Calculated properties

r2SCAN+rVV10 run on ZnMg4O5 (space group No. 87) finished: modulus of elasticity in shear = 123 GPa, Young's modulus = 299 GPa
HSE run on IrDy6O12 (space group No. 148) (remark: 4f levels left out) finished: theoretical Eg (direct) = 2.16 eV
r2SCAN, Reuss's bound at 300 K run on Al2Ti3O (space group No. 213) finished: bulk modulus in the Reuss approximation at T = 300 K from the r2SCAN meta-GGA = 151.6 GPa
r2SCAN+rVV10 run on rock-salt LiBr (space group Fm-3m) finished: modulus of elasticity in shear = 20 GPa, Young's modulus = 49 GPa; vs expt.: shear modulus 15.06 GPa (rock salt, 295 K, Hill average of single-crystal elastic constants, ultrasonic pulse), Young's modulus 37.67 GPa (NaCl structure, polycrystal, 298 K, Voigt-Reuss-Hill average of single-crystal constants, from single-crystal elastic constants)
r²SCAN run on PrAu9Zn3 (space group C2/m) finished: volumetric mass density = 14.94 g cm⁻³, energy relative to the most stable decomposition products = 3 meV atom⁻¹, DOS at the Fermi level = 0.33 per eV per atom
r²SCAN run on Zr2Sc3Si3 (space group No. 193) finished: volumetric mass density = 4.24 g cm⁻³, energy relative to the most stable decomposition products = 50 meV atom⁻¹, atomisation energy per atom = 5.48 eV per atom, DOS at the Fermi level = 0.84 per eV per atom
r²SCAN run on BeCu2GeS4 (111) surface (space group No. 121) (remark: may be polar) finished: γ_surf = 0.56 J/m^2
r²SCAN run on GaCo2Fe8 (40-3) surface (space group No. 12) finished: γ_surf = 2.41 J/m^2
r²SCAN run on InTb2Ge2 (space group No. 127) finished: modulus of elasticity in shear = 37 GPa, Young's modulus = 95 GPa
HSE run on Cd3ZnSe4 (space group I-42m) finished: atomic volume = 27.4 A^3/atom
r²SCAN run on Sn2AgSb3 (space group No. 164) finished: atomic volume = 27.0 A^3/atom
r²SCAN run on Tl2Pu6C (space group No. 225) finished: maximum local magnetic moment = 4.61 Bohr magnetons, magnetisation μ0M = 1.76 T, magnitude of the spin polarization at the Fermi level = 64 %, energy by which FM order is favored over the best competing order = 124 meV per magnetic atom
GGA-PBEsol run on L12 Ni3Ge (space group No. 221) finished: total magnetic moment per atom = 0.00 Bohr magnetons per atom
r2SCAN+rVV10 run on KLaSiC4N8 (space group No. 18) finished: total magnetic moment per atom = 0.00 Bohr magnetons per atom
HSE run on InAsSe (space group No. 62) finished: theoretical electronic band gap = 1.44 eV
r2SCAN+D4 run on Hg2GeTe4 (space group I-4) finished: modulus of elasticity in shear = 16 GPa, Young's modulus = 41 GPa